At the rev-vdW-DF2 level, WMoN2 [Pmm2] shows a DOS within ~0.2 eV of E_F of 0.529 states/eV per atom and a mean carrier speed at the Fermi energy of 5.416 10⁵ m/s.

According to revPBE, Pt3Pd3GeSi2 [Amm2] has a DOS within ~0.2 eV of E_F of 0.197 states/eV per atom.

According to DFT-PBE, LuCo3Ag2 [P6/mmm] has a DOS within ~0.2 eV of E_F of 0.829 states/eV per atom, a spin polarization around the Fermi energy of -52.88 % and a maximum spin magnetic moment on a single atom of 1.542 μB.

At the DFT-PBEsol level, YZnSn [Imma] shows a DOS within ~0.2 eV of E_F of 0.557 states/eV per atom.

At the revPBE level, IrAgCdSn [P21] shows a DOS within ~0.2 eV of E_F of 0.244 states/eV per atom.

According to r²SCAN+D3(BJ), a 2D sheet of La2CNIBr has a DOS within ~0.2 eV of E_F of 0.222 states/eV per atom.

At the DFT-PBEsol level, HfTi4N5 [R-3m] shows a DOS within ~0.2 eV of E_F of 0.400 states/eV per atom.

According to LDA+U, MoVP2I2 [P-6m2] has a DOS within ~0.2 eV of E_F of 0.713 states/eV per atom, a spin polarization around the Fermi energy of 88.20 % and a maximum spin magnetic moment on a single atom of 1.344 μB.

At the DFT-PBE level, TaNBr [Cmmm] (6 GPa) shows a DOS within ~0.2 eV of E_F of 0.413 states/eV per atom.

At the DFT-PBEsol level, Cr2Pt2SnSb [R3m] (remark: not the ground state) shows a DOS within ~0.2 eV of E_F of 0.978 states/eV per atom, a spin polarization around the Fermi energy of 56.81 % and a maximum spin magnetic moment on a single atom of 2.969 μB.

According to DFT (r2SCAN), HTiS2 [Cmcm] has a DOS within ~0.2 eV of E_F of 0.394 states/eV per atom.

According to revTPSS, Ge5C3 [P3m1] has a DOS within ~0.2 eV of E_F of 0.325 states/eV per atom.

According to WC, Zr2HfSe6 [I4/mmm] (6 GPa) has a DOS within ~0.2 eV of E_F of 0.478 states/eV per atom.

At the DFT-PBE level, delta2-molybdenum mononitride (+2.4% axial strain along [0001] at fixed cross-section) shows a DOS within ~0.2 eV of E_F of 0.515 states/eV per atom, a mean carrier speed at the Fermi energy of 6.495 10⁵ m/s, an energy relative to the unstrained structure of 12.43 meV atom⁻¹ and a uniaxial normal stress (compression negative) of 16.66 GPa.

According to DFT (LDA), TaW2N3 [R32] has a DOS within ~0.2 eV of E_F of 0.453 states/eV per atom.

At the DFT-PBE level, Zr2Ti2VN5 [R-3m] (under biaxial strain of +1.6% in the (0001) plane, other dimensions fixed) shows a DOS within ~0.2 eV of E_F of 0.526 states/eV per atom, an energy relative to the unstrained structure of 10.30 meV atom⁻¹ and a ⟨σ_∥⟩ (tension positive) of 8.940 GPa.

According to DFT-PBEsol, BiSbTe4 [P-6m2] has a DOS within ~0.2 eV of E_F of 0.715 states/eV per atom.

At the revPBE level, BeAl [P-6m2] shows a DOS within ~0.2 eV of E_F of 0.395 states/eV per atom and a mean carrier speed at the Fermi energy of 11.50 10⁵ m/s.

According to DFT-PBEsol, Li3MoBr6 [Fm-3m] (at 15 GPa) has a DOS within ~0.2 eV of E_F of 0.577 states/eV per atom.

At the RPBE level, Nb [Fm-3m] shows a DOS within ~0.2 eV of E_F of 1.538 states/eV per atom and a mean carrier speed at the Fermi energy of 4.830 10⁵ m/s.

According to vdW-DF, LaRh2As2 [P4/nmm] (+0.75% isotropic strain within the (001) plane) has a DOS within ~0.2 eV of E_F of 0.837 states/eV per atom, an energy relative to the unstrained structure of 0.871 meV atom⁻¹ and a ⟨σ_∥⟩ (tension positive) of 0.749 GPa.

According to DFT (LDA), D022 titanium trialuminide (3 GPa) has a DOS within ~0.2 eV of E_F of 0.417 states/eV per atom and a mean carrier speed at the Fermi energy of 4.690 10⁵ m/s.

At the DFT-PBE level, GaBAs2 [P3m1] (remark: doubtful) shows a DOS within ~0.2 eV of E_F of 0.041 states/eV per atom.

According to PBE+D2, Bi2Te3-type indium(III) telluride [R-3m] has a DOS within ~0.2 eV of E_F of 0.274 states/eV per atom.